r²SCAN gives tetragonal La1 N4 Sc1 Sr3 (P4mm) an atomic volume of 20 Å³ per atom.
r²SCAN predicts that tetragonal Co1 Ga2 (P4/mmm) has an E_form of -0.2 eV atom⁻¹.
r²SCAN gives monoclinic Ag1 Ge1 Sn2 Ta2 Ti1 Zn1 (C2) a ρ of 10.03 g/cm³, a formation energy with respect to competing phases of 109 meV atom⁻¹, an atomisation energy per atom of 4.57 eV atom⁻¹ and an electronic density of states at the Fermi level N(EF) of 0.40 per eV per atom.
r²SCAN predicts that cubic Co1 Cu4 Pd3 (Im-3m) has an E_form of 0.0 eV atom⁻¹.
r²SCAN gives tetragonal N1 Y3 (I4/mmm) an E_form of -0.9 eV atom⁻¹.
HSE gives trigonal As2 Cu1 Y1 Zn1 (P3m1) a theoretical minimum direct band gap of 1.18 eV.
r²SCAN gives orthorhombic Ge1 N4 Si2 (Pnma) an atomic volume of 11 Å³ per atom.
r2SCAN+rVV10 gives rhombohedral K21 Sb16 Sm5 Th3 (R3) an E_form of -0.7 eV atom⁻¹.
HSE gives Fe11O16 (Pm) a ρ of 4.87 g/cm³ and a formation energy with respect to competing phases of 67 meV atom⁻¹.
r²SCAN gives rhombohedral K1 Mn2 P3 Zn2 (R-3m) an atomic volume of 20 Å³ per atom.
the learned potential PET-MAD, at its own relaxed structure and not DFT's gives triclinic Ge1 Nb2 O5 (P-1) a volume after relaxation with a machine learning potential of 15.25 Å³ per atom, a MLIP formation energy (MLIP-relaxed structures) of -2.414 eV atom⁻¹ and a ML-potential decomposition energy (negative if stable, all structures relaxed with the same potential) of 106 meV atom⁻¹.
r²SCAN predicts that triclinic F3 In1 Ta1 (P-1) has a total magnetic moment per atom of 0.0 μB/atom.
r²SCAN gives tetragonal Be1 Fe1 Si2 (I-4m2) an E_form of 0.2 eV atom⁻¹.
r²SCAN gives Au3B7O13Cl (F-43c) a ρ of 6.36 g/cm³, a formation energy with respect to competing phases of 77 meV atom⁻¹ and an atomisation energy per atom of 5.66 eV atom⁻¹.
AFQMC on cohesion (against r2SCAN) gives orthorhombic Cu2 S3 Si1 (Imm2) an auxiliary-field quantum Monte Carlo correction to the cohesive energy of 0.01 eV atom⁻¹.
r²SCAN gives hexagonal Co4 Ni1 (P63/mmc) an atomic volume of 11 Å³ per atom.
r²SCAN gives the (001) surface of Ag3Cl2F (I4/mmm) a surface formation energy of 0.1 J/m2.
r2SCAN+U+V predicts that monoclinic Cl24 Ni3 Ti5 (C2/m) (element: Ti) has a mean U_LR (r2SCAN) of 4.23 eV and an average metal–ligand intersite Hubbard V from linear response (r2SCAN) of 0.19 eV.
r²SCAN gives MnFeSb (P63mc) a ρ of 7.82 g/cm³, an atomisation energy per atom of 3.38 eV atom⁻¹ and an electronic density of states at the Fermi level N(EF) of 0.285 per eV per atom.
r²SCAN predicts that trigonal As2 Cu1 Fe1 Mg1 (P3m1) has a largest site-resolved magnetic moment of 3.14 μB, a magnetization of 0.00 T, an abs(P(EF)) of 0.00 % and an energy change from FM to the most stable non-FM ordering of -256 meV per magnetic atom.
r²SCAN gives cubic Fe2 Pd1 Sn1 (F-43m) an atomic volume of 15 Å³ per atom.
r2SCAN+rVV10 predicts that Sn2MoTe5 (P312) has a ρ of 6.62 g/cm³, a formation energy with respect to competing phases of 24 meV atom⁻¹, an atomisation energy per atom of 3.42 eV atom⁻¹ and an electronic density of states at the Fermi level N(EF) of 0.37 per eV per atom.
r2SCAN+U+rVV10 gives FeGeF7 (Imma) a total magnetic moment per atom of 0.0 μB/atom.
r2SCAN+rVV10 gives triclinic S1 Sc3 Se3 (P-1) an E_form of -2.0 eV atom⁻¹.